Ba2PbSnCl8 (barium lead tin chloride) in P4mm / LAK / calculated E_g: 3.59 eV
YIn2N3 (yttrium indium nitride) in P-3m1 / GGA-PBEsol / calculated E_g: 0.96 eV
ScBi2GaO6 (scandium bismuth gallium oxide) in R3 / GGA-PBE / calculated E_g: 3.05 eV
SnSi2Ge3 in Imm2, -3% uniaxial strain along [010], other dimensions held / GGA-PBEsol (remark: doubtful: the gap is so narrow that the bands may be crossed or inverted) / calculated E_g: 0.11 eV